Calculated properties

[DFT (LDA)] rhombohedral cesium tribromogermanate (remark: doubtful): volume = 31.0 Å³/atom
[DFT-PBEsol] Re₂Se₃S, two-dimensional crystal, strained -0.75% along both in-plane axes (remark: doubtful): ionization energy = 5.25 eV
[DFT-PBEsol] PtNi2 in I4/mmm: net moment = 0.54 μB/atom
[PET-OMat-S (machine-learned potential)] In2Al2GaP5 in C2: shear modulus (Hill average) = 40.56 GPa, Young's modulus (Hill average) = 102.4 GPa
[DFT (LDA)] Mo2N in R-3m, -0.75% uniaxial strain along [0001]: density of states within about 0.2 eV of the Fermi level = 0.569 states/eV per atom, mean Fermi velocity = 4.196 10⁵ m/s
[DFT-PBE] FeNiO3 in R-3: volume = 9.2 Å³/atom
[r2SCAN+D3(BJ)] Hg2TeO3 in Pma2: computed band gap = 2.30 eV
[DFT-PBEsol] Sr₄As₂O in I4/mmm (remark: without LO-TO splitting): top optical phonon = 357 cm-1